Relaxed structures from a DFT study of interstitial Ar at the 90° Shockley partial in Si (Fd-3m)

They can include metastable forms and reference structures, such as a clean host or a free molecule. Learned potentials proposed many of the starting structures, and made any amorphous part.

The defect in the dipole's cell (ArSi576, charge -1, net moment 0.9 μB), relaxed in r2SCAN:
577
Lattice="18.8433 -18.9121 -0.0004 21.0148 18.9121 -0.0003 0 0 15.3992" pbc="T T T"
Si 16.466 -12.988 0.039
Si 23.092 -12.994 0.046
Si 18.678 -12.211 0.036
Si 25.264 -12.158 0.041
Si 11.952 -9.813 0.026
Si 7.474 -6.657 0.046
Si 9.701 -5.788 0.044
Si 31.727 -2.79 0.036
Si 30.793 5.873 0.034
Si 33.006 6.719 0.037
Si 28.498 9.857 0.027
Si 15.161 12.178 0.015
Si 21.756 12.205 0.028
Si 17.342 12.995 0.019
Si 23.97 12.994 0.039
Si 21.021 -16.154 0.094
Si 16.587 -15.346 0.07
Si 9.691 -3.372 0.067
Si 5.067 -2.75 0.101
Si 25.634 -0.625 0.105
Si 37.985 -0.391 0.149
Si 35.397 2.77 0.07
Si 8.657 2.898 0.131
Si 30.898 3.5 0.056
Si 4.354 3.566 0.099
Si 17.251 15.345 0.054
Si 23.872 15.355 0.079
Si 19.426 16.159 0.073
Si 31.466 -0.432 0.157
Si 2.492 0.4 0.178
Si 35.745 0.413 0.175
Si 4.747 -0.394 0.254
Si 9.097 0.619 0.533
Si 27.756 -0.624 1.194
Si 11.364 0.628 1.435
Si 28.438 -2.844 1.732
Si 15.734 -0.399 1.704
Si 30.718 -6.758 1.838
Si 13.135 -3.475 1.829
Si 15.43 -2.743 1.83
Si 22.245 -0.406 1.829
Si 17.99 0.392 1.774
Si 24.449 0.373 1.847
Si 18.291 2.739 1.829
Si 24.972 2.7 1.843
Si 11.787 2.91 1.79
Si 27.304 3.425 1.789
Si 20.527 3.542 1.845
Si 14 3.598 1.811
Si 14.06 5.939 1.845
Si 21.925 -9.872 1.925
Si 15.301 -9.823 1.929
Si 28.52 -9.793 1.868
Si 17.526 -9.054 1.921
Si 24.118 -9.078 1.919
Si 17.537 -6.695 1.884
Si 24.101 -6.749 1.888
Si 26.308 -6.024 1.876
Si 13.075 -5.854 1.881
Si 19.761 -5.916 1.881
Si 32.893 -5.935 1.921
Si 26.307 -3.719 1.854
Si 19.841 -3.559 1.853
Si 22.062 -2.764 1.852
Si 27.358 5.823 1.862
Si 20.641 5.9 1.875
Si 29.61 6.631 1.948
Si 16.266 6.705 1.869
Si 22.875 6.689 1.886
Si 9.694 6.802 1.865
Si 16.282 9.05 1.899
Si 22.906 9.054 1.916
Si 11.898 9.832 1.857
Si 25.136 9.842 1.923
Si 18.481 9.85 1.911
Si 18.441 12.205 1.943
Si 17.709 -16.148 2.009
Si 19.904 -15.358 2.012
Si 13.128 -12.969 1.974
Si 19.787 -13.006 1.969
Si 15.348 -12.186 1.963
Si 21.982 -12.219 1.967
Si 10.815 -9.021 1.954
Si 10.821 -6.62 1.958
Si 6.318 -5.887 1.976
Si 32.825 -3.589 1.952
Si 6.246 -3.515 2.013
Si 34.992 -2.78 1.983
Si 8.465 -2.649 2.028
Si 5.452 2.767 2.035
Si 34.289 3.585 2.006
Si 7.579 3.661 2.043
Si 7.516 5.993 1.973
Si 29.612 9.033 1.953
Si 25.109 12.213 1.958
Si 20.64 12.998 1.957
Si 20.536 15.354 1.995
Si 22.733 16.148 2.01
Si 1.423 -0.403 2.096
Si 34.672 -0.437 2.094
Si 39.032 0.405 2.082
Si 32.104 2.752 2.051
Si 32.428 0.327 2.206
Si 5.816 0.42 2.203
Ar 29.828 1.15 2.209
Si 8.094 -0.311 2.392
Si 12.376 -0.306 3.43
Si 27.548 0.325 3.481
Si 14.666 0.405 3.607
Si 29.604 -5.996 3.73
Si 29.567 -3.672 3.664
Si 12.017 -2.647 3.747
Si 19.012 -0.408 3.733
Si 15.006 2.749 3.729
Si 10.788 3.759 3.74
Si 25.222 -9.835 3.848
Si 20.837 -9.069 3.847
Si 27.423 -9.067 3.806
Si 14.165 -9.046 3.85
Si 27.409 -6.753 3.794
Si 14.182 -6.669 3.814
Si 20.841 -6.716 3.814
Si 16.43 -5.908 3.805
Si 23.046 -5.926 3.809
Si 23.105 -3.579 3.785
Si 16.517 -3.547 3.768
Si 18.766 -2.761 3.777
Si 25.31 -2.812 3.766
Si 25.397 -0.46 3.794
Si 21.238 0.407 3.766
Si 21.601 2.749 3.772
Si 28.23 2.704 3.846
Si 17.229 3.536 3.758
Si 23.869 3.533 3.77
Si 17.333 5.892 3.789
Si 23.98 5.896 3.807
Si 10.79 6.065 3.777
Si 19.549 6.693 3.803
Si 26.235 6.659 3.796
Si 13.006 6.751 3.773
Si 26.262 9.043 3.839
Si 12.999 9.074 3.781
Si 19.577 9.051 3.832
Si 21.793 9.843 3.844
Si 15.194 9.854 3.818
Si 15.151 12.194 3.844
Si 21.021 -16.158 3.945
Si 16.586 -15.35 3.936
Si 16.466 -12.991 3.895
Si 23.089 -13 3.898
Si 18.677 -12.21 3.89
Si 25.262 -12.166 3.894
Si 18.627 -9.853 3.852
Si 11.929 -9.841 3.88
Si 7.473 -6.657 3.896
Si 9.7 -5.788 3.895
Si 9.692 -3.373 3.917
Si 31.733 -2.884 3.904
Si 5.069 -2.751 3.949
Si 35.397 2.764 3.944
Si 30.713 3.432 3.943
Si 30.72 5.828 3.902
Si 32.958 6.677 3.894
Si 28.495 9.857 3.876
Si 21.756 12.203 3.877
Si 17.337 12.997 3.871
Si 23.971 12.993 3.888
Si 17.238 15.348 3.912
Si 23.874 15.353 3.928
Si 19.416 16.156 3.924
Si 37.943 -0.398 4.002
Si 2.495 0.397 4.027
Si 35.68 0.398 4.032
Si 8.662 2.898 3.98
Si 4.353 3.562 3.95
Si 4.75 -0.395 4.102
Si 31.329 -0.601 4.24
Si 9.103 0.619 4.383
Si 28.967 -0.594 5.112
Si 11.369 0.628 5.287
Si 28.604 -2.869 5.602
Si 15.718 -0.399 5.569
Si 11.79 2.911 5.641
Si 28.523 -9.807 5.724
Si 30.711 -6.753 5.67
Si 17.533 -6.702 5.736
Si 24.143 -6.703 5.732
Si 13.071 -5.856 5.734
Si 19.759 -5.915 5.735
Si 26.349 -5.932 5.708
Si 19.845 -3.557 5.708
Si 26.395 -3.594 5.676
Si 13.131 -3.477 5.683
Si 22.069 -2.753 5.711
Si 15.423 -2.744 5.687
Si 22.277 -0.399 5.703
Si 17.965 0.396 5.652
Si 24.49 0.414 5.727
Si 18.287 2.741 5.685
Si 24.906 2.75 5.729
Si 20.523 3.547 5.703
Si 14.004 3.598 5.663
Si 14.062 5.939 5.694
Si 20.639 5.904 5.729
Si 16.268 6.706 5.715
Si 22.873 6.691 5.738
Si 9.697 6.792 5.718
Si 16.282 9.052 5.739
Si 11.895 9.835 5.697
Si 13.096 -13.016 5.82
Si 19.795 -12.998 5.82
Si 15.321 -12.212 5.811
Si 21.991 -12.204 5.817
Si 21.942 -9.852 5.775
Si 15.287 -9.843 5.779
Si 17.515 -9.063 5.772
Si 10.809 -9.023 5.806
Si 24.137 -9.046 5.767
Si 10.818 -6.621 5.81
Si 32.901 -5.975 5.782
Si 6.317 -5.888 5.825
Si 32.828 -3.645 5.822
Si 34.966 -2.761 5.834
Si 27.18 3.543 5.757
Si 34.19 3.524 5.845
Si 27.318 5.903 5.753
Si 7.517 5.989 5.823
Si 29.587 6.644 5.813
Si 29.605 9.043 5.809
Si 22.906 9.054 5.766
Si 18.483 9.846 5.76
Si 25.136 9.838 5.772
Si 18.44 12.201 5.791
Si 25.109 12.21 5.806
Si 20.64 12.994 5.806
Si 20.536 15.351 5.842
Si 17.719 -16.146 5.863
Si 19.912 -15.353 5.864
Si 6.246 -3.516 5.862
Si 8.466 -2.65 5.877
Si 1.419 -0.407 5.939
Si 39.026 0.403 5.919
Si 31.96 2.674 5.859
Si 5.454 2.764 5.884
Si 7.58 3.659 5.892
Si 22.733 16.144 5.858
Si 34.599 -0.412 5.978
Si 5.821 0.418 6.05
Si 32.303 0.318 6.13
Si 8.097 -0.311 6.239
Si 28.007 0.319 7.191
Si 12.374 -0.304 7.288
Si 29.627 -3.73 7.545
Si 25.717 -0.402 7.518
Si 14.663 0.409 7.473
Si 27.422 -9.051 7.647
Si 27.414 -6.731 7.63
Si 29.628 -6.037 7.599
Si 16.52 -3.548 7.619
Si 23.168 -3.539 7.623
Si 18.771 -2.758 7.63
Si 25.39 -2.746 7.596
Si 12.014 -2.645 7.599
Si 19.029 -0.407 7.592
Si 21.262 0.409 7.631
Si 28.383 2.653 7.589
Si 15.007 2.753 7.585
Si 21.586 2.755 7.64
Si 17.231 3.54 7.616
Si 10.786 3.756 7.591
Si 17.333 5.898 7.642
Si 10.79 6.061 7.63
Si 13.004 6.753 7.62
Si 12.998 9.077 7.626
Si 16.463 -12.991 7.739
Si 23.094 -12.995 7.746
Si 18.678 -12.205 7.737
Si 25.265 -12.16 7.741
Si 11.925 -9.851 7.727
Si 18.634 -9.847 7.699
Si 25.226 -9.828 7.694
Si 14.161 -9.052 7.699
Si 20.847 -9.054 7.694
Si 7.471 -6.652 7.748
Si 14.182 -6.673 7.663
Si 20.866 -6.697 7.659
Si 16.43 -5.909 7.656
Si 23.078 -5.894 7.653
Si 9.699 -5.786 7.746
Si 30.723 3.383 7.748
Si 23.838 3.554 7.659
Si 30.717 5.799 7.738
Si 23.969 5.913 7.672
Si 19.552 6.691 7.661
Si 26.215 6.701 7.682
Si 32.949 6.664 7.739
Si 19.578 9.049 7.685
Si 26.253 9.072 7.708
Si 15.201 9.834 7.67
Si 21.795 9.836 7.7
Si 28.492 9.866 7.732
Si 15.164 12.165 7.698
Si 21.757 12.198 7.728
Si 17.338 12.998 7.716
Si 23.972 12.987 7.739
Si 21.03 -16.155 7.792
Si 16.57 -15.35 7.773
Si 9.691 -3.372 7.768
Si 31.764 -2.889 7.769
Si 5.068 -2.752 7.798
Si 37.954 -0.397 7.844
Si 35.373 2.758 7.775
Si 8.659 2.897 7.83
Si 4.359 3.566 7.799
Si 23.874 15.348 7.776
Si 17.237 15.351 7.751
Si 19.417 16.155 7.768
Si 4.754 -0.396 7.946
Si 2.503 0.399 7.864
Si 35.694 0.398 7.874
Si 31.319 -0.607 8.13
Si 9.096 0.619 8.234
Si 29.049 -0.602 9.05
Si 11.357 0.629 9.138
Si 15.737 -0.399 9.427
Si 30.728 -6.776 9.537
Si 26.42 -3.584 9.518
Si 13.132 -3.476 9.532
Si 19.875 -3.545 9.549
Si 28.634 -2.882 9.454
Si 15.425 -2.743 9.536
Si 22.11 -2.738 9.545
Si 22.412 -0.392 9.512
Si 17.995 0.393 9.515
Si 24.681 0.4 9.492
Si 18.29 2.741 9.546
Si 11.786 2.909 9.492
Si 27.279 3.485 9.53
Si 13.997 3.606 9.512
Si 14.057 5.948 9.546
Si 15.293 -9.839 9.625
Si 21.948 -9.846 9.622
Si 28.521 -9.795 9.569
Si 17.522 -9.057 9.618
Si 24.143 -9.038 9.614
Si 17.546 -6.695 9.582
Si 24.155 -6.694 9.578
Si 32.917 -5.993 9.629
Si 13.071 -5.855 9.582
Si 19.776 -5.903 9.579
Si 26.36 -5.923 9.552
Si 24.98 2.744 9.556
Si 20.528 3.542 9.575
Si 20.641 5.9 9.589
Si 27.344 5.864 9.583
Si 16.266 6.707 9.57
Si 22.876 6.685 9.611
Si 9.695 6.8 9.565
Si 16.281 9.051 9.598
Si 22.906 9.051 9.629
Si 11.902 9.82 9.555
Si 18.481 9.849 9.61
Si 25.133 9.845 9.641
Si 18.44 12.203 9.638
Si 17.72 -16.142 9.698
Si 19.914 -15.349 9.705
Si 13.1 -13.013 9.664
Si 19.799 -12.994 9.665
Si 15.326 -12.208 9.657
Si 21.995 -12.199 9.663
Si 10.811 -9.023 9.653
Si 10.819 -6.621 9.658
Si 6.315 -5.885 9.678
Si 32.865 -3.668 9.668
Si 6.244 -3.514 9.713
Si 34.992 -2.766 9.688
Si 8.463 -2.648 9.727
Si 39.057 0.41 9.748
Si 31.973 2.666 9.693
Si 5.454 2.766 9.734
Si 34.196 3.528 9.687
Si 7.581 3.661 9.742
Si 7.517 5.992 9.672
Si 29.599 6.636 9.652
Si 29.61 9.037 9.653
Si 25.106 12.215 9.666
Si 20.64 12.994 9.654
Si 20.535 15.35 9.688
Si 22.734 16.145 9.704
Si 1.439 -0.404 9.777
Si 34.649 -0.413 9.823
Si 5.815 0.419 9.9
Si 32.372 0.321 9.961
Si 8.091 -0.311 10.091
Si 12.365 -0.305 11.132
Si 28.08 0.335 11.085
Si 14.651 0.41 11.31
Si 29.643 -3.731 11.406
Si 25.41 -2.743 11.442
Si 12.012 -2.646 11.447
Si 19.11 -0.407 11.435
Si 25.795 -0.405 11.386
Si 28.429 2.666 11.43
Si 14.999 2.753 11.431
Si 10.784 3.76 11.441
Si 18.641 -9.84 11.546
Si 25.227 -9.826 11.542
Si 14.168 -9.045 11.545
Si 20.854 -9.049 11.541
Si 27.422 -9.045 11.497
Si 14.188 -6.667 11.509
Si 20.874 -6.691 11.506
Si 27.416 -6.724 11.482
Si 29.634 -6.038 11.454
Si 16.438 -5.903 11.5
Si 23.088 -5.887 11.499
Si 16.531 -3.541 11.462
Si 23.183 -3.531 11.468
Si 18.787 -2.753 11.468
Si 21.392 0.389 11.474
Si 21.64 2.742 11.491
Si 17.22 3.542 11.464
Si 23.914 3.506 11.518
Si 17.329 5.898 11.493
Si 23.996 5.878 11.53
Si 10.788 6.066 11.479
Si 19.545 6.697 11.509
Si 26.247 6.654 11.531
Si 13.002 6.756 11.477
Si 12.997 9.08 11.491
Si 19.575 9.054 11.534
Si 15.199 9.841 11.528
Si 21.024 -16.154 11.639
Si 16.589 -15.34 11.614
Si 16.475 -12.982 11.584
Si 23.093 -12.994 11.594
Si 18.687 -12.198 11.583
Si 25.264 -12.159 11.59
Si 11.933 -9.843 11.574
Si 7.471 -6.655 11.596
Si 9.699 -5.787 11.594
Si 9.689 -3.372 11.617
Si 31.801 -2.921 11.604
Si 5.067 -2.749 11.649
Si 35.4 2.769 11.611
Si 30.759 3.398 11.589
Si 4.355 3.566 11.647
Si 30.734 5.809 11.581
Si 32.963 6.674 11.585
Si 26.265 9.041 11.556
Si 21.79 9.845 11.551
Si 28.496 9.859 11.578
Si 15.163 12.175 11.563
Si 21.755 12.205 11.579
Si 17.343 12.994 11.568
Si 23.968 12.997 11.592
Si 17.247 15.344 11.607
Si 23.872 15.356 11.627
Si 19.425 16.154 11.619
Si 38.01 -0.393 11.672
Si 2.496 0.4 11.719
Si 35.783 0.416 11.685
Si 8.658 2.899 11.68
Si 4.749 -0.393 11.8
Si 31.442 -0.631 11.932
Si 9.093 0.619 12.084
Si 29.219 -0.625 12.848
Si 11.357 0.629 12.987
Si 15.733 -0.397 13.25
Si 28.629 -2.862 13.302
Si 17.989 0.394 13.321
Si 11.783 2.91 13.341
Si 28.521 -9.794 13.418
Si 17.547 -6.69 13.428
Si 24.152 -6.694 13.429
Si 30.716 -6.749 13.409
Si 13.076 -5.852 13.429
Si 19.776 -5.904 13.424
Si 26.359 -5.911 13.405
Si 26.404 -3.568 13.384
Si 13.135 -3.474 13.377
Si 19.872 -3.544 13.391
Si 15.429 -2.741 13.378
Si 22.107 -2.748 13.391
Si 22.507 -0.41 13.403
Si 24.849 0.338 13.446
Si 18.292 2.741 13.38
Si 25.047 2.702 13.448
Si 27.353 3.44 13.405
Si 20.53 3.544 13.399
Si 13.995 3.601 13.363
Si 14.057 5.942 13.397
Si 20.642 5.902 13.428
Si 16.264 6.707 13.421
Si 22.877 6.687 13.444
Si 9.694 6.802 13.415
Si 11.897 9.839 13.416
Si 17.72 -16.141 13.55
Si 13.125 -12.989 13.511
Si 19.797 -12.994 13.515
Si 15.345 -12.193 13.503
Si 21.994 -12.2 13.513
Si 15.301 -9.827 13.473
Si 21.946 -9.847 13.471
Si 17.528 -9.051 13.465
Si 10.819 -9.017 13.501
Si 24.143 -9.038 13.462
Si 10.822 -6.616 13.505
Si 32.91 -5.971 13.494
Si 6.317 -5.887 13.526
Si 32.846 -3.641 13.549
Si 34.993 -2.769 13.536
Si 32.038 2.704 13.519
Si 34.243 3.557 13.526
Si 27.376 5.835 13.451
Si 7.516 5.993 13.522
Si 29.623 6.641 13.503
Si 29.617 9.041 13.5
Si 16.281 9.052 13.451
Si 22.907 9.052 13.469
Si 18.481 9.849 13.461
Si 25.136 9.84 13.478
Si 18.442 12.202 13.491
Si 25.108 12.213 13.51
Si 20.64 12.998 13.507
Si 20.539 15.355 13.542
Si 19.913 -15.349 13.556
Si 6.243 -3.515 13.563
Si 8.463 -2.649 13.577
Si 1.43 -0.401 13.638
Si 34.777 -0.403 13.62
Si 39.045 0.411 13.615
Si 5.45 2.767 13.584
Si 7.578 3.661 13.592
Si 22.735 16.15 13.558
Si 32.573 0.376 13.685
Si 5.812 0.42 13.752
Si 8.089 -0.311 13.942
Si 12.374 -0.305 14.979
Si 29.223 0.327 14.99
Si 19.055 -0.407 15.247
Si 14.665 0.406 15.153
Si 27.423 -9.042 15.344
Si 27.411 -6.72 15.334
Si 29.617 -5.983 15.322
Si 16.443 -5.898 15.349
Si 29.591 -3.658 15.282
Si 23.077 -3.622 15.325
Si 16.529 -3.539 15.309
Si 25.277 -2.908 15.332
Si 18.783 -2.755 15.313
Si 12.017 -2.646 15.295
Si 21.303 0.399 15.259
Si 15.005 2.75 15.277
Si 21.615 2.746 15.318
Si 28.643 2.678 15.261
Si 17.228 3.538 15.307
Si 23.882 3.525 15.332
Si 10.783 3.76 15.291
Si 17.332 5.895 15.34
Si 10.787 6.065 15.328
Si 13.003 6.751 15.325
Si 12.998 9.074 15.337
Si 18.625 -9.856 15.397
Si 25.225 -9.824 15.393
Si 20.834 -9.078 15.392
Si 14.184 -9.027 15.396
Si 14.194 -6.655 15.359
Si 20.835 -6.73 15.357
Si 23.039 -5.956 15.353
Si 23.987 5.891 15.362
Si 19.548 6.694 15.354
Si 26.24 6.664 15.361
Si 26.264 9.048 15.396
Si 19.576 9.052 15.383
Si 15.197 9.843 15.379
Si 21.792 9.843 15.395
